* Mo(110) with half a monolayer of O adsorbed at three-fold hollows in a (2×1) pattern, surface O atom (bonded to 3 Mo, and to In of the adsorbate; 0.1 Å above the adsorbate-free surface's top heavy atom; one of 2 alike) beside the adsorbed product of the step InMe3 → InMe2* + Me*, surface coverage 0.89 nm⁻²: RPBE ΔSCF on r2SCAN+rVV10 geometries (remark: its lab check passed, but had no case like this; the product may have lower forms) binding energy of the O 1s photoemission line (zero at the Fermi level, calibrated using one measured line) 530.58 eV
* zinc-blende ZnS (space group F-43m, cubic), Vac_S, spin magnetic moments of 1 and 0 μB in charge states +1 and 0, respectively: HISS + one-dimensional multiphonon theory with HSE06 coupling (remark: one charge is never the lowest (negative U); one vibration describes it poorly; from an extrapolated curve; other routes probably dominate; such values missed their lab check badly, and real capture can be far faster) σ_p (direct multiphonon, 300 K, q = 0) 1.4e-15 cm²
* reaction Ir(EtCp)(cod)* → Ir(cyclo[C(CHCH3)CHCHCHCH])(cod)* + H* on Ir(211) precovered with 5.5 H per nm², 1.82 nm² cell, cod: 1,5-cyclooctadiene: harmonic transition-state theory on rev-vdW-DF2 (remark: this method missed its lab check on clean surfaces' barriers; any barrier to entering the layer is left out; may be too fast, as any rise to the separated fragments isn't counted) log10(s_r) at 300 °C, with s_r the reactive sticking coefficient without blocking by the layer 0.0
* RuSi (space group Pm-3m, cubic), random substitution of ruthenium by fluorine, defect-to-lattice-site ratio 6.1:100, corresponding to 12% of the ruthenium positions: LDA on PBEsol geometries (remark: many defects may have changed form on relaxing) electronic density of states at the Fermi energy, N(E_F) 0.24 states/(eV atom)
* surface reaction CH₂NH_ads → CH₂_ads + NH_ads on Ni₂Al₃(10-11), Al termination: harmonic transition-state theory on RPBE//rev-vdW-DF2 log10 k_fwd (s⁻¹) at 200 °C -0.9, log10 k_fwd (s⁻¹) at 300 °C 1.7, log10 k_fwd (s⁻¹) at 400 °C 3.5, log10 k_b (s⁻¹ per site, unit coverages) at 300 °C -6.3, log10 of the reactive sticking probability at 300 °C 0.0
* ordered ZnSe₀.₂₅S₀.₇₅ (space group P-43m, cubic), As_Zn, alloy with ordered site occupancies, growth conditions best suited to forming the defect, μ_As − μ_As(elemental) = -0.01 eV, μ_Zn − μ_Zn(elemental) = -1.48 eV: r2SCAN with HSE06 band edges (remark: not checked against measurements) formation energy with the Fermi level at midgap 1.88 eV
* transition state for the gas-phase protolysis reaction SiHCl₃ + CH₃SH → SiHCl₂SCH₃ + HCl, on the singlet surface: ωB97X-D3(BJ) interatomic distance R(H-Cl) of the incipient bond 1.77 Å, Mayer bond order of the developing hydrogen–chlorine bond 0.29
* amorphous indium gallium zinc oxide with an atomic ratio of In:Ga:Zn = 4:1:1, In atom (neighbours O at 2.10, 2.14, 2.32, 2.33 and 2.44 Å; H at 1.85 Å; nearest metal In at 3.15 Å; 1.85 Å from the defect) at an O vacancy holding one H (charge +1; as H on metal; the missing O was bonded to 3 In; nearest metals In at 2.1 Å, In at 2.3 Å, In at 2.5 Å, In at 3.1 Å and In at 3.2 Å): HSE06 on r2SCAN geometries (remark: such values missed their lab check, which had only other elements; a learned potential made the glass; the sign means little, as η is near 1) ¹¹⁵In C_Q -271 MHz, asymmetry parameter η of the electric field gradient tensor 0.95
* reaction SiH2Cl2* → SiH2Cl* + Cl* on Si-terminated MnP-type RhSi(011) (axes b < a < c) precovered with 8.8 Cl per nm², in-plane cell area 1.58 nm²: harmonic transition-state theory on optB88-vdW//rev-vdW-DF2 (remark: the same calculation in rev-vdW-DF2 missed its lab check on clean surfaces' barriers) log10 k_fwd (s⁻¹) at 200 °C -7.2, log10 k_fwd (s⁻¹) at 300 °C -3.9, log10 k_fwd (s⁻¹) at 400 °C -1.6, log10(s_r) at 300 °C, with s_r the reactive sticking coefficient without blocking by the layer -16.4
* h-BN (space group P63/mmc), C on N's site next to a vacancy of B, at the measured lattice, charge -1, spin 1/2, about C1 symmetry, nucleus: N with 2 B at 1.47 to 1.59 Å and 1 C at 1.59 Å, 1.59 Å from the atom with the most spin: HSE (remark: a lower, rearranged state exists) ¹⁴N A-tensor eigenvalue of smallest magnitude 4.58 MHz, ¹⁴N A-tensor eigenvalue of intermediate magnitude -5.14 MHz, principal ¹⁴N hyperfine coupling constant of largest magnitude -6.46 MHz, core contribution to A_iso(¹⁴N) -2.31 MHz
* Ga₂O₃ (amorphous), O atom (neighbours Ga at 1.79 Å (which has 3 O), Ga at 1.90 Å (5 O), Ga at 2.21 Å (5 O); 2.64 Å from the defect) at an O vacancy with one H 2.1 Å away (charge 0; as H on metal; the missing O was bonded to 3 Ga; the metals nearest to the vacant site are Ga at 1.1 Å, Ga at 1.8 Å, Ga at 3.0 Å, Ga at 3.5 Å and Ga at 3.7 Å): LAK on r2SCAN geometries (remark: not checked against measurements; a learned potential made the glass; this form is never the stable one in HSE06) ¹⁷O a_iso -39.8 MHz, ¹⁷O hyperfine tensor eigenvalue closest to zero -21.6 MHz, ¹⁷O hyperfine coupling A_yy (intermediate-magnitude principal value) -23.0 MHz, largest-magnitude principal value of the ¹⁷O hyperfine tensor -74.8 MHz
* V₂AlC (space group P6₃/mmc, hexagonal), MAX phase, shear on the (0001) plane in the [1-100] direction, all other stress components relaxed: r²SCAN τ_true(γ = 1.4%) 2.24 GPa, τ_true(γ = 3.5%) 5.50 GPa, τ_true(γ = 7%) 10.4 GPa, τ_true(γ = 8.8%) 12.3 GPa, τ_true(γ = 10.5%) 13.8 GPa, τ_true(γ = 12.2%) 14.5 GPa
* Si(001)–Si₂N₂O interface, O atom (bonded to 2 Si at 1.61 to 1.62 Å with an angle of 130°; 3.0 Å from the defect's centre; 1.8 Å into the amorphous Si2N2O from the interface) at a Si dangling bond (backed by three Si) with added F (charge 0; 0.3 Å into the Si from the interface) in a stack: HSE (remark: one small model of the interface) ground-state intrinsic atomic orbital (IAO) charge on the oxygen atom -0.91 e
* aqueous cleavage of the Si-O bond of Si-OH at a corner of the cube Si8O12, whose other corners bear H (a cluster model of SiO2) by water, associative pathway in pure water, 3 extra explicit H2O: r2SCAN-D4/SMD//B3LYP-D4 (remark: this method missed its lab check) ΔG of the reactant complex vs. separated reactants (25 °C) 10.8 kJ/mol, first transition-state free energy referenced to the reactants at infinite separation (silicon–oxygen bond formation, 25 °C) 56.6 kJ/mol, Gibbs free energy of the first intermediate (adduct) relative to the separated reactants at 25 °C 53.2 kJ/mol, ΔG(IM2) relative to isolated reactants (adduct, T = 25 °C) 82.6 kJ/mol, Int3 adduct free energy vs. free reactants (25 °C) 50.2 kJ/mol, relative Gibbs energy of TS4 (Si-O bond breaking, 25 °C, separated reactants set to zero) 57.6 kJ/mol
* TiN(111) slab capped by a complete layer of NH in place of the next N plane, Al atom (bonded to 3 C, and to N of the surface) of intact adsorbed AlEt3, surface coverage 1.08 nm⁻²: RPBE ΔSCF on r2SCAN+rVV10 geometries (remark: its lab check passed, but had no case like this; an idealized termination; its calibration, in a metal, may not carry over; the hole is probably overscreened in this small cell) binding energy of the Al 2p3/2 photoemission line (zero at the Fermi level, calibrated using one measured line) 72.48 eV
* CdTe, Pᵢ: r2SCAN+rVV10 with HSE06 band edges (remark: a lower state may be missing; spin-orbit coupling matters here, and is left out; a charge may not be stable) (+2/+1) double donor level above the valence band 0.03 eV, (+2/+1) double donor level below the conduction band 1.55 eV
* H₃O⁺-assisted hydrolysis of the Mo–N bond of MoO₂(OH)-NHMoO₂OH (a model cluster for the oxidized molybdenum nitride surface) in water, with 3 extra water molecules treated explicitly, 1 mol L⁻¹ etchant, via hydrolysis: r2SCAN-D4/SMD//B3LYP-D4 (remark: this method missed its lab check; the metal has fewer neighbors than in many solids, so may react far more easily than its film; the metal may hold too few waters; ωB97M-V's barriers on metals are below measured ones; forms with a further bridge, which can be much lower, were left out) Gibbs free energy barrier at 25 °C (largest rise from the reactants or any preceding minimum) 30.4 kJ/mol, log10 of the Eyring rate constant per bond (s⁻¹) at 25 °C and 1 M etchant 7.5
* gaseous Mn(O2CH)2, name: bis(formato)manganese: binary-encounter-Bethe (BEB) theory on G0W0 levels//ωB97X-D3(BJ) (remark: not checked against measurements) total electron-impact ionization cross section at 100 eV 13.3 Å², total electron-impact ionization cross section at 200 eV 11.7 Å², total electron-impact ionization cross section at 500 eV 7.54 Å², total electron-impact ionization cross section at 1000 eV 4.75 Å²
* Si, Bi_Si-Nᵢ, spin magnetic moments of 0 and 1 μB in charge states +2 and +1, respectively: r²SCAN (remark: other motions may carry the capture; one charge would lose its carrier to a band; such barriers missed their lab check, and real ones can be far lower) Marcus barrier for electron capture in charge state +2 1.06 eV
* aqueous cleavage of the Si-O bond of SiH(SiH3)2-OH (a cluster model of silicon) by water (helped by H3PO4), 3 added explicit waters, c(etchant) = 1 mol/L, along the associative path: r2SCAN-D4/SMD//B3LYP-D4 (remark: this method missed its lab check) ΔG of the reactant complex vs. separated reactants (25 °C) 5.8 kJ/mol, ΔG at 25 °C from the separated reactants to the first transition state (Si–O bond formation with hydrogen transfer) 61.8 kJ/mol, free energy ΔG of the reaction intermediate referenced to infinitely separated reactants (adduct, 25 °C) 62.1 kJ/mol, Gibbs free energy change from the separated reactants to the product complex at 25 °C 15.8 kJ/mol
* amorphous indium gallium zinc oxide with an atomic ratio of In:Ga:Zn = 5:1:6, O atom (bonded to 1 In and 3 Zn at 1.92 to 2.18 Å), sample 6, generated by quenching, no defect introduced: r2SCAN with semicore states (remark: such values missed their lab check; a learned potential made the glass) NQCC C_Q for ¹⁷O -1.73 MHz
* Si₀.₅Ge₀.₅ biaxially strained to match the underlying Si(001) substrate, Ge atom (bonded to 2 Si at 2.40 to 2.55 Å and 1 Ge at 2.46 Å; 2.0 Å from the defect's centre; 6.3 Å into the Si0.5Ge0.5 from the interface) at a Ge vacancy (charge 0; 4.9 Å into the Si0.5Ge0.5 from the interface) in a stack: HSE (remark: one small model of the interface) ground-state intrinsic atomic orbital (IAO) charge on the germanium atom -0.07 e
* In-Ga-O in the amorphous phase (In:Ga at. ratio 1:1), O atom (bonded to 1 In and 2 Ga; 2.77 Å from the defect) at an O vacancy with one H 2.1 Å away (charge -1; as H on metal; the missing O was bonded to 1 In and 2 Ga; the metals nearest to the vacant site are Ga at 1.4 Å, In at 1.7 Å, Ga at 2.5 Å, Ga at 3.4 Å and Ga at 3.4 Å): HSE06 on r2SCAN geometries (remark: such values missed their lab check; a learned potential made the glass; the structure isn't a minimum in HSE06; metals trap two of the electrons, and in HSE06 such forms are almost never as stable as charge +1) NQCC C_Q for ¹⁷O 6.01 MHz
* an O vacancy with added N near the interface of amorphous Al2O3 on amorphous InGaZn4O7, 0.2 Å into the amorphous Al2O3 from interface 1: HSE (remark: one site in one model; a metastable level; the defect moves or rebonds away from this site; includes a wider rearrangement of the stack; this method missed its lab check) ε(+4/+3) − E_VBM, a-InGaZn₄O₇ 1.53 eV